Computed values

Calculations on Ni2SSe2 [R-3m] with rev-vdW-DF2 yield a volume per atom of 16 Å³/atom.
Calculations on AuLi3Te2 [I4132, No. 214] with hybrid DFT (HSE06) yield a calculated VBM–CBM gap of 2.3 eV.
Calculations on Sn2VS4Se2 [C2/m, No. 12] with r2SCAN+rVV10 yield a net magnetization of 0.1 μ_B/atom.
Calculations on ReV4 [I4/m, No. 87] with DFT (r2SCAN) yield a ΔEf of -0.3 eV atom⁻¹.
With AM05, we obtain for Zn5Au [Cmmm, No. 65] a density of states within about 0.2 eV of the Fermi energy of 0.276 states/eV per atom.
Calculations on Zn4TeSSe2 [P1, No. 1] with hybrid DFT (HSE06) (remark: doubtful: it includes the strain energy of another functional's geometry) yield a total energy minus that of the Pm configuration in which 62% of pairs are unlike of -3.890 meV/atom.
With PBEsol+SOC, we obtain for C14H16Cu2N8S4 [P-1, No. 2] (at 1 GPa) a net magnetization of 0.0 μ_B/atom.
Calculations on WNb2VSe8 [Pmm2, No. 25] with r2SCAN+D3(BJ) (remark: doubtful) yield a degree of spin polarisation around EF of -18.26 %.
Calculations on V2TaC2 [Immm, No. 71] with PET-MAD-S 1.6 (machine-learned potential) (remark: without LO-TO splitting) yield an ω_max(Γ) of 707 cm^-1.
With MS-B86bl, we obtain for Al4CoNi [P3m1, No. 156] a volume per atom of 14 Å³/atom.
Calculations on Ni4MnPtFe2 [P4/mmm, No. 123] with DFT-PBEsol yield a lowest optical phonon frequency at Γ (imaginary shown as negative) of 128.1 cm^-1.
With DFT (r2SCAN), we obtain for Mg2Cd3InCu2 [C222] a mass density of 7.116 g/cm^3, a mean distance to the closest neighbouring atom of 2.899 angstrom, a cell length a of 6.056 angstrom, a lattice parameter b of 7.773 angstrom, a c-axis lattice parameter of 6.224 angstrom and a mean In-site bond distance (CN = 12) of 2.978 angstrom.
Calculations on SnGe4SiN8 [I-4, No. 82] with SCAN yield a volume per atom of 12 Å³/atom.
Calculations on Zn3FeZr2 [P63/mmc, No. 194] with SOGGA11 yield a volume per atom of 17 Å³/atom.
Calculations on Al2NaKGe2 [P4mm, No. 99] (at 4 GPa) with PET-OMAD-S (machine-learned potential) (remark: without LO-TO splitting) yield an ω_max(Γ) of 341 cm^-1.
Calculations on ZrMgNa2SeS3 [P1, No. 1] with hybrid DFT (HSE06) yield a total energy with respect to the Pm-ordered phase of -4.349 meV/atom.